First-principles data

Compound; Space group; Case; Method; Remark; Result
MgZnO2; R3m; at 8 GPa; DFT-PBEsol; -; volumetric strain -5.232 %
Ba2BiTaO6; R-3; -1.6% biaxial strain in the (0001) plane; DFT (r2SCAN); -; average volume per atom 15.5 Å³/atom
rhombohedral ordered Na0.5Li0.5Ta0.5Nb0.5O3; No. 146; -; SevenNet-l3i5+D3(BJ) (machine-learned potential); without LO-TO splitting; top zone-centre optical mode 767 cm-1
CdZnO2; P3m1; -; DFT-PBE; -; average volume per atom 14.6 Å³/atom